Formula	System	Method	Remark	Dissociation energy into 2 separate interstitial H atoms 5.0 Å into amorphous SiO2 (positive if bound), Fermi level at the valence band maximum of amorphous InGaZnO4 [eV]
an O vacancy with added 2 H near the interface of amorphous SiO2 on amorphous InGaZnO4 (model 2)	0.5 Å into the amorphous SiO2 from interface 2	HSE06	one site in one model; includes a wider rearrangement of the stack; the passivant doesn't stay bonded at the defect; not checked against measurements	0.91